compound, case, method, remark, result
gaseous Mg(SH)2, name: bis(sulfanyl)magnesium, ωB97M-V//ωB97X-D3(BJ), -, S 3p share of the orbital emptied by vertical ionization 98 %; root-mean-square radius of the orbital emptied by vertical ionization 1.6 Å
H at an interstitial site in amorphous Ga-Zn oxide (Ga:Zn = 1:1 at. ratio), "E_F at the CBM, referenced to ½H₂", DFT-r2SCAN, a learned potential made the glass; not checked against measurements, "standard deviation over samples of the formation energy at the most stable site (charge +1) 0.06 eV; standard deviation over samples of the formation energy at the most stable site (charge -1, counting only the hydride at -1) 0.28 eV"
rutile TiO2 with 2 Y for Ti and 1 O vacancy in 12 formula units, "lowest arrangement found, stress-free, space group P1, the ideal rutile cell's axes a ≤ b, single domain at 0 K and fixed strain", DFT (LDA), "the same calculation in r2SCAN+rVV10 missed its lab check; the rutile cell can't hold a distortion that may lower it; a very soft mode makes the permittivity uncertain along one axis; functionals disagree on whether it's polar; the soft mode is very sensitive to the pseudopotentials; the cell is polar, so this may be a frozen ferroelectric's response; undoped rutile TiO2 comes out much too soft", mean static permittivity 55.9; static permittivity along a 40.4; static permittivity along b 50.3; static permittivity along c 76.9
H_i near the SiO₂/4H-SiC interface on the polar c-plane faces, "1.0 Å into the 4H-SiC from interface 1, the Si face, (0001), of 4H-SiC against SiO2, bonded to 1 C + 1 Si at charge +1, bonded to 3 Si at charge -1", HISS, one site in one model; its depth differs with its charge; the same calculation in HSE06 missed its lab check, transition level above valence band of 4H-SiC (+1/-1) 2.28 eV
pristine Ru(0001), "tricarbonyl(2,3-dimethylbutadiene)ruthenium adsorbed on a full inhibitor layer of pyridine (bound by pyridine → pyridine*; 2.5 per nm²), less one molecule per cell,, lateral cell area: 1.57 nm²", optB88-vdW//r²SCAN+rVV10, not checked against measurements, molecular adsorption energy (negative if bound) -3.13 eV
cubic diamond (carbon), substitutional Pb (Pb(C)), G0W0 from r²SCAN + r²SCAN relaxation energies, "spin-orbit coupling matters here, and is left out; not converged with the cell's size; the host's gap may be too narrow; not checked against measurements", transition level above valence band (+1/0) 0.44 eV
bare W(110) surface, "surface W atom (bonded to 10 W, and to O and C of the adsorbate; 0.1 Å above the adsorbate-free surface's top heavy atom) beside intact adsorbed CO, coverage 0.88 × 10¹⁴ cm⁻²", r²SCAN+rVV10, -, shortest bond length W-W 2.73 Å; longest bond length W-W 3.17 Å; bond length W-O (to the adsorbate) 2.20 Å; bond length W-C (to the adsorbate) 2.21 Å
gas-phase ligand exchange Ru(CH3)Cp(CO)2 + SiH2Cl2 → RuCpCl(CO)2 + SiH2ClCH3, -, ωB97M-V//ωB97X-D3(BJ), not checked against measurements, reaction enthalpy at 298 K -15.8 kJ/mol; Gibbs energy of reaction at 100 °C and 1 bar -19.3 kJ/mol; Gibbs energy of reaction at 200 °C and 1 bar -20.1 kJ/mol; Gibbs energy of reaction at 300 °C and 1 bar -20.8 kJ/mol; Gibbs energy of reaction at 400 °C and 1 bar -21.6 kJ/mol